Simulation summary

HSE gives Nb3Mo13 (Amm2) (-0.8% biaxial strain in the (001) plane) a density of states within about 0.4 eV of the Fermi level of 0.428 states/eV per atom, an energy relative to the unstrained cell of 2.550 meV/atom and a mean in-plane stress, positive in tension of -3.559 GPa. rVV10 gives trigonal V2SnHf2Se10 (P-3m1, no. 164) a density of states within about 0.4 eV of the Fermi level of 0.450 states/eV per atom, a spin polarisation near the Fermi level of 68.77 %, a largest spin moment on one atom of 1.341 μB, a magnetocrystalline anisotropy (positive for an easy axis) of -0.080 meV/atom, a magnetocrystalline anisotropy per volume (positive for an easy axis) of -0.525 MJ/m³ and an orbital moment of the most magnetic element of -0.029 μB. GGA-PBEsol predicts that trigonal TiNi (P31m, no. 157) has a density of states within about 0.4 eV of the Fermi level of 1.171 states/eV per atom and a largest spin moment on one atom of 0.002 μB. vdW-DF-cx gives Y3Ni4Ge4 (Immm) a density of states within about 0.4 eV of the Fermi level of 0.615 states/eV per atom. LDA predicts that cubic Sn3Np (Pm-3m, no. 221) (+3% (001) biaxial strain) has a density of states within about 0.4 eV of the Fermi level of 1.751 states/eV per atom, a largest spin moment on one atom of 3.659 μB, an energy relative to the unstrained cell of 14.52 meV/atom and a mean in-plane stress, positive in tension of 2.997 GPa. Experimentally, unstrained Sn3Np (AuCu3 type, Pm-3m) has an ordered moment of 0.3 μB (for Np, Mössbauer resonance). r²SCAN gives monoclinic ordered Ge2.5Si1.5C3 (Cm, no. 8) (+1% (001) biaxial strain) a density of states within about 0.4 eV of the Fermi level of 0.081 states/eV per atom, an energy relative to the unstrained cell of 2.227 meV/atom and a mean in-plane stress, positive in tension of 2.946 GPa. r²SCAN predicts that tetragonal RhRuZrMg (P4/nmm, no. 129) has a density of states within about 0.4 eV of the Fermi level of 0.407 states/eV per atom. GGA-PBEsol predicts that trigonal BiIrLaO6 (P-31c, no. 163) (in the LaIrSbO6 lattice) has a density of states within about 0.4 eV of the Fermi level of 0.437 states/eV per atom, a spin polarisation near the Fermi level of -29.60 % and a largest spin moment on one atom of 0.604 μB. HSE predicts that NpZn3 (Pm-3m) (remark: not the ground state) has a density of states within about 0.4 eV of the Fermi level of 0.907 states/eV per atom and a largest spin moment on one atom of 3.617 μB. LDA gives trigonal Al3B3Sb4As2 (P3m1, no. 156) (-2.4% (0001) biaxial strain) a density of states within about 0.4 eV of the Fermi level of 0.146 states/eV per atom. r²SCAN gives orthorhombic ordered Si1.5Ge0.5C (C222, no. 21) (external pressure of 9 GPa) a density of states within about 0.4 eV of the Fermi level of 0.083 states/eV per atom. HSE06+D3(BJ) predicts that NbW3SSe7 (P3m1) (at 1.5 GPa) has a density of states within about 0.4 eV of the Fermi level of 0.173 states/eV per atom. r²SCAN gives rhombohedral Ni3CoBaO8 (R-3m, no. 166) a density of states within about 0.4 eV of the Fermi level of 0.400 states/eV per atom, a spin polarisation near the Fermi level of 91.13 % and a largest spin moment on one atom of 0.376 μB. LDA gives triclinic V2CrS4 (P-1, no. 2) a density of states within about 0.4 eV of the Fermi level of 0.617 states/eV per atom and a largest spin moment on one atom of 2.187 μB. GGA-PBEsol gives Ca4As2HBr (R3m) (R3m order with 30% unlike pairs) a density of states within about 0.4 eV of the Fermi level of 0.385 states/eV per atom. GGA-PBEsol predicts that tetragonal Fe5Si7 (I4mm, no. 107) has a density of states within about 0.4 eV of the Fermi level of 0.817 states/eV per atom, a spin polarisation near the Fermi level of -17.19 % and a largest spin moment on one atom of 0.404 μB. r2SCAN+rVV10 predicts that triclinic Al5NiCu2Co2 (P-1, no. 2) has a density of states within about 0.4 eV of the Fermi level of 0.436 states/eV per atom. HSE06+D3(BJ) predicts that trigonal Zr2WNbS8 (P3m1, no. 156) has a density of states within about 0.4 eV of the Fermi level of 0.224 states/eV per atom. GGA-PBEsol gives cubic In3S4 (Fd-3m, no. 227) (-2% (001) biaxial strain) a density of states within about 0.4 eV of the Fermi level of 0.324 states/eV per atom and a mean in-plane stress, positive in tension of -0.942 GPa. GGA-PBEsol predicts that triclinic In12C2P3N (P1, no. 1) (-1.2% (001) biaxial strain) has a density of states within about 0.4 eV of the Fermi level of 0.273 states/eV per atom, an energy relative to the unstrained cell of 1.607 meV/atom and a mean in-plane stress, positive in tension of -1.109 GPa. r²SCAN predicts that monoclinic Ag5Te2Se (C2/c, no. 15) (-2.4% (001) biaxial strain) (remark: doubtful: the average over energy may be far from the value at the Fermi level itself, and can even change the other way) has a density of states within about 0.4 eV of the Fermi level of 0.347 states/eV per atom. rSCAN predicts that monoclinic MoW3Ge2Si6 (Pm, no. 6) (uniaxially strained by +2% along [010]) has a density of states within about 0.4 eV of the Fermi level of 0.127 states/eV per atom. LDA predicts that trigonal Ta2NiCo6Si2 (P3m1, no. 156) has a density of states within about 0.4 eV of the Fermi level of 0.924 states/eV per atom. rev-vdW-DF2 predicts that rhombohedral Ge3Sc2Se2Te4 (R3m, no. 160) has a density of states within about 0.4 eV of the Fermi level of 0.236 states/eV per atom. BEEF-vdW predicts that Ti2NbSnS8 (P2/m) has a density of states within about 0.4 eV of the Fermi level of 0.356 states/eV per atom. r²SCAN predicts that orthorhombic Nb2SrO5 (Cmmm, no. 65) has a density of states within about 0.4 eV of the Fermi level of 0.212 states/eV per atom, a shear modulus (Hill average) of 99.80 GPa, a Young's modulus (Hill average) of 257.2 GPa, a highest zone-centre vibration of the computed cell of 638.7 cm⁻¹, a Poisson's ratio (Hill average) of 0.289 and a longitudinal speed of sound in a polycrystal of 7.537 km/s. optB86b-vdW predicts that trigonal CrNb2Ta3C6 (P3m1, no. 156) (-4.5% axial strain along [1-100] at fixed cross-section) has a density of states within about 0.4 eV of the Fermi level of 0.400 states/eV per atom, a spin polarisation near the Fermi level of 15.86 % and a largest spin moment on one atom of 1.468 μB. r2SCAN+rVV10 predicts that monoclinic Ni7MnAg2Ca2 (Pm, no. 6) has a density of states within about 0.4 eV of the Fermi level of 0.908 states/eV per atom, a spin polarisation near the Fermi level of -48.90 % and a largest spin moment on one atom of 3.820 μB. r²SCAN gives tetragonal Ni5Au3 (I-4m2, no. 119) (nonmagnetic calculation) a density of states within about 0.4 eV of the Fermi level of 1.859 states/eV per atom and an energy relative to the ferromagnetic start of 71.76 meV per Ni atom. r²SCAN predicts that tetragonal ordered Cd0.5Hg0.5Se (P4/mmm, no. 123) (external pressure of 1.5 GPa) has a density of states within about 0.4 eV of the Fermi level of 0.368 states/eV per atom. PBEsol+SOC predicts that Pd3Co2 (Cmmm) (spins parallel) has a density of states within about 0.4 eV of the Fermi level of 1.076 states/eV per atom, a largest spin moment on one atom of 1.914 μB and a largest orbital moment on one atom, in size of 0.055 μB. GGA-PBEsol gives monoclinic GaAg5Mn2 (P2/m, no. 10) a density of states within about 0.4 eV of the Fermi level of 0.548 states/eV per atom and a largest spin moment on one atom of 3.904 μB.